DFT results

HfIrO₈Ru₂ in C2/m, monoclinic | DFT-LDA | cell volume per atom: 10.7 A^3/atom